Simulation summary

Within CCSD(T)//PBE0-D3(BJ), the gas-phase reaction AuMe3(NCMe) → AuMe3 + MeCN (NCMe: acetonitrile) is found to have a bond strength as the dissociation enthalpy at T = 298 K of 80.8 kJ mol⁻¹.